V-Mn-Co-Ga compound VMnCo4Ga2 (R-3m, no. 166), -1.5% isotropic strain within the (0001) plane by r2SCAN meta-GGA => net magnetic moment μ 0.81 μB/atom
TiCo6Si5 (titanium cobalt silicide) (Cmmm, no. 65), under 1.5 GPa pressure by DFT (PBEsol) => net magnetic moment μ 0.00 μB/atom
BaAl2Fe2O7 (barium aluminum iron oxide) (P63/m, no. 176), under 4.5 GPa pressure by TASK => net magnetic moment μ 0.83 μB/atom
gamma′-Ni3Al (Pm-3m, no. 221), +0.8% uniaxial strain parallel to [111] by DFT (PBEsol) => net magnetic moment μ 0.17 μB/atom [measured: unstrained Ni3Al (L12, Pm-3m): saturation moment per atom 0.0575 μB]
NpSn3 (P4/mmm), +0.5% biaxial strain in the (100) plane by HISS => net magnetic moment μ 0.00 μB/atom
Co3GeTe4 (I-42m, no. 121), magnetic ordering: ferromagnetic by DFT-LDA => net magnetic moment μ 0.71 μB/atom
MnNiP (P4/nmm) by BEEF-vdW => net magnetic moment μ 0.68 μB/atom
V-Mn-Ir-Rh compound VMnIrRh (Pmmm, no. 47), (001) biaxial strain, ε∥ = +4.5%, ε⊥ = 0 by v2-sregTM (remark: doubtful) => net magnetic moment μ 0.44 μB/atom
NpFe2Si2 (neptunium iron silicide) (I4/mmm, no. 139), +4.5% isotropic strain within the (001) plane by DFT (PBEsol) => net magnetic moment μ 0.55 μB/atom
cubic perovskite BaVO3 by r2SCAN-L => net magnetic moment μ 0.20 μB/atom
Ta4RhFe3 (P4/mmm), +2.25% shear strain between [100] and [001] by r2SCAN meta-GGA => net magnetic moment μ 0.52 μB/atom
Ti3VS3Se5 (P3m1, no. 156) by r2SCAN+D3(BJ) => net magnetic moment μ 0.09 μB/atom
GdTlS2 (R-3m) by DFT (PBEsol) => net magnetic moment μ 1.75 μB/atom
Fe-Co-Pt-Rh compound FeCo4Pt6Rh (Pmm2, no. 25) by r2SCAN meta-GGA => net magnetic moment μ 1.21 μB/atom
Sc6CoNi (Pmmm) by BEEF-vdW => net magnetic moment μ 0.01 μB/atom
Cr3Hf2Ta3C8 (chromium hafnium tantalum carbide) (P2/m, no. 10) by HSE12s => net magnetic moment μ 0.49 μB/atom